Simulation summary

Calculations on B$_{2}$NP (space group I$\bar{4}$2d, no. 122) with vdW-DF-cx yield an E$_{form}$ of -0.65 eV atom⁻¹.
Calculations on YTaAl (space group P4/nmm, no. 129) with MACE-MPA-0 (machine-learned potential) yield a V/N of 22.4 Å3/atom.
Calculations on RbLi2SeCl (space group I4mm, #107) (fixed CsLi2SeCl cell) with HSE06+BSE yield a binding energy of the lowest zero-momentum exciton of 0.687 eV, a spectral position of the lowest-energy bright exciton of 3.106 eV and an index of refraction at 589 nm (excitons included) of 2.016.
Calculations on HfZr3V4Ge4 (space group I4mm) with HSE12 yield a near-Fermi-level density of states (DOS, window half-width ≈ 0.4 eV) of 0.302 states/eV per atom and a ΔE$_{mix}$ vs. P4/nmm HfVGe and P4/nmm ZrVGe of -0.175 meV atom⁻¹.
Calculations on Rb$_{2}$PtSe$_{2}$ (space group Immm, no. 71) (+2.4% biaxial strain in the (100) plane) with DFT-PBEsol yield an E$_{strain}$ of 5.410 meV atom⁻¹ and a mean biaxial stress (tension positive) of 1.211 GPa.
With DFT-PBEsol, we obtain for LuZnGa$_{5}$ (space group P4/mmm, no. 123) a near-Fermi-level density of states (DOS, window half-width ≈ 0.2 eV) of 0.299 states/eV per atom.
Calculations on HfV2C3 (space group P-3m1) with AM05 yield a V/N of 9.8 Å3/atom.
Calculations on Ca2ScAg3 (space group P4/mmm) with DFT-PBEsol yield a bulk modulus K of 54 GPa.
With PET-OMat-S+D3(BJ) (machine-learned potential), we obtain for Ba$_{3}$B$_{2}$Ti$_{3}$O$_{12}$ (space group P$\bar{6}$2m, no. 189) (+0.8% biaxial strain in the (0001) plane) an E$_{strain}$ of 1.287 meV atom⁻¹ and a mean biaxial stress (tension positive) of 1.927 GPa.
Calculations on In$_{3}$GaN$_{2}$As$_{2}$ (space group Cm, no. 8) (+1% biaxial strain in the (010) plane) with DFT-r2SCAN yield an E$_{strain}$ of 2.212 meV atom⁻¹ and a mean biaxial stress (tension positive) of 1.675 GPa.
With DFT (LDA), we obtain for NaHTe (space group P2$_{1}$/m, no. 11) a hole effective mass (harmonic mean over directions) of 0.547 m_0.
With WC, we obtain for La3In2 (space group Immm) (-3.6% biaxial strain in the (010) plane) a near-Fermi-level density of states (DOS, window half-width ≈ 0.2 eV) of 0.928 states/eV per atom.
With optB88-vdW, we obtain for NiFe$_{2}$ZnN (space group P4/mmm, no. 123) a magnetic moment of 0.79 μB per atom.
With r2SCAN+rVV10, we obtain for CaLaPdCu (space group Amm2, no. 38) a calculated bandgap of 0.00 eV.
With DFT-HSE06, we obtain for BNbO4 (space group I-4) (on the lattice of BVO4) a minimum optical phonon frequency ω$_{min}$ at the Γ point (imaginary modes negative) of 99.53 cm⁻¹.
Calculations on BaZn2Si2 (space group P-3m1) with HISS+SOC yield a near-Fermi-level density of states (DOS, window half-width ≈ 0.2 eV) of 0.494 states/eV per atom.
With r2SCAN+D3(BJ), we obtain for TaWS$_{2}$Se$_{2}$ (space group P3m1, no. 156) (+1% biaxial strain in the (0001) plane) a strain component in the direction normal to (0001) of -0.328 %.
With GFN1-xTB (tight binding), we obtain for Ga$_{5}$AlP$_{2}$As$_{4}$ (space group R3, no. 146) a minimum optical phonon frequency ω$_{min}$ at the Γ point (imaginary modes negative) of 54.15 cm⁻¹.
Calculations on AlGa$_{3}$Si$_{2}$O$_{10}$ (space group Pnn2, no. 34) with DFT-r2SCAN yield a mean separation ⟨d⟩ between gallium and its 5 closest neighbors of 1.927 angstrom.
Calculations on SrAuO$_{2}$ (space group P4/mmm, no. 123) with PET-OMAD-S (machine-learned potential) yield a polycrystalline shear modulus in the Voigt-Reuss-Hill approximation of 44.95 GPa, a Young's modulus (Voigt–Reuss–Hill average) of 117.6 GPa, a C11 of 258.2 GPa, a C12 of 149.6 GPa, a C13 of 32.53 GPa and a C33 of 112.5 GPa.
With HISS, we obtain for Ba$_{2}$CrSbO$_{6}$ (space group C2/m, no. 12) (on the lattice of Sr2CrSbO6) a highest spin magnetic moment among all atomic sites of 2.574 Bohr magnetons.
Calculations on In4Ga3AlSb8 (space group P-4m2) with DFT-PBEsol yield a V/N of 31.6 Å3/atom.
With MACE-MPA-0 (machine-learned potential), we obtain for AgCu$_{2}$Al$_{4}$ (space group I4/mmm, no. 139) an E$_{form}$ of 0.01 eV atom⁻¹.
With r2SCAN+D4, we obtain for Li$_{2}$AgAsS$_{4}$ (space group I$\bar{4}$2m, no. 121) a minimum optical phonon frequency ω$_{min}$ at the Γ point (imaginary modes negative) of 50.30 cm⁻¹, a one-third of the trace of the high-frequency dielectric tensor of 5.411, a n$_{∞}$ (orientational average) of 2.326 and an optical birefringence (extraordinary minus ordinary) of -0.160.